Q: What does r²SCAN+rVV10 give for Ca₅V₃O₁₃ (space group P1, No. 1)?
A: The crystal density is 3.33 g/cm³, the decomposition energy ΔEd (compound minus competing phases) is -6 meV/atom and the cohesive energy Ec is 6.07 eV/atom.

Q: What does r²SCAN+rVV10 give for LiZn₈InSe₇S₃ (space group P2/m, No. 10)?
A: The B0 is 52 GPa.

Q: What does r2SCAN meta-GGA give for Rb₂NaNbF₆ (space group I4/mmm, No. 139)?
A: The mean atomic volume is 16 Å³/atom.

Task: estimate the r²SCAN+U result for Cu2MoO6 (space group P42/mnm).
Answer: B0 196 GPa

Task: estimate the r2SCAN meta-GGA result for La5NSe4 (space group P-1).
Answer: modulus of rigidity 40 GPa and Young's modulus (Y) 102 GPa

Task: estimate the r²SCAN+rVV10 result for Cs₄Bi₂O₅ (space group P-1, No. 2).
Answer: B0 23 GPa

Q: What does HSE06 hybrid DFT give for GdSc₃S₆ (space group P2₁/m, No. 11)?
A: The calculated band-gap energy is 1.4 eV.

Q: What does HSE06 with spin-orbit coupling where it matters, averaged at 300 K, over all directions give for Al3PS3 (space group Pmn21)?
A: The HSE06 mean hole effective mass mh* is 1.27 m0.

Task: estimate the r2SCAN meta-GGA result for NiPd₃ (space group P4/mmm, No. 123).
Answer: crystal density 11.24 g/cm³, decomposition energy ΔEd (compound minus competing phases) -4 meV/atom, cohesive energy Ec 4.26 eV/atom and electronic DOS g(EF) 0.75 per eV per atom

Task: estimate the r2SCAN meta-GGA result for As₂O₅ (space group C2/c, No. 15).
Answer: clamped-ion permittivity ε∞ computed with the r2SCAN functional 3.61

Task: estimate the r2SCAN meta-GGA result for Rb₂ZnSiH₆ (space group P6₃mc, No. 186).
Answer: formation enthalpy -0.2 eV/atom

Task: estimate the r2SCAN meta-GGA result for Mg₄Ag₃Tl (space group P4/mmm, No. 123).
Answer: formation enthalpy -0.2 eV/atom